Computed values

ωB97M-V/C-PCM//B3LYP-D4 gives Si-F bond breaking in Si(OH)3-F (etchant: H3PO4, solvent: water) (3 further explicit waters, etchant at 1 mol/L, associative path) (remark: this method missed its lab check) a reactant-complex free energy at 25 °C, referenced to the free reactants of 7.0 kJ/mol, a ΔG of TS1 for Si-O bond formation at 25 °C with respect to the separate reactants of 26.8 kJ/mol, a Gibbs free energy change for forming the intermediate adduct from the separated reactants at 25 °C of 25.8 kJ/mol, a free energy of the second transition state (Si–F bond breaking and hydrogen transfer) with respect to the isolated reactants at 25 °C of 71.1 kJ/mol and a Gibbs energy ΔG of the post-reactive complex relative to the reactants at infinite separation (25 °C) of 35.5 kJ/mol.